Relaxed structures from a DFT study of the gas-phase protolysis Rh(CH2CHCHCH2)Cp + HBr → Rh(CH2CHCHCH2)Br + CpH

They can include metastable forms and fragments. Learned potentials proposed many of the starting structures.

A free molecule (1 Br, 4 C, 6 H and 1 Rh atoms, singlet), relaxed in ωB97X-D3(BJ):
12
pbc="F F F"
Rh 0.25 -0.997 -0.617
Br 0.675 -1.99 -2.729
C -1.364 0.221 -0.38
H -1.166 1.186 -0.859
H -2.338 -0.209 -0.64
C -0.842 -0.084 0.925
H -1.406 -0.674 1.654
C 0.542 0.136 1.128
H 1.03 -0.286 2.011
C 1.289 0.64 0.008
H 2.379 0.537 0.05
H 0.951 1.52 -0.55

The products' complex (1 Br, 9 C, 12 H and 1 Rh atoms, singlet), relaxed in ωB97X-D3(BJ):
23
pbc="F F F"
Rh 0.007 0.077 -0.294
C -1.525 1.297 -1.259
H -2.568 0.975 -1.201
H -1.127 1.402 -2.27
C -0.981 1.999 -0.169
H -1.585 2.225 0.715
C 0.442 2.187 -0.088
H 0.864 2.549 0.854
C 1.268 1.666 -1.1
H 0.971 1.678 -2.15
H 2.345 1.624 -0.921
C -0.953 -1.695 0.555
H -1.947 -2.028 0.254
C 0.311 -2.524 0.377
H 0.38 -3.358 1.105
C 1.291 -1.4 0.683
H 2.365 -1.461 0.498
C 0.707 -0.529 1.634
H 1.224 0.188 2.273
C -0.723 -0.717 1.553
H -1.474 -0.167 2.121
Br 0.287 -1.066 -2.533
H 0.421 -2.92 -0.638
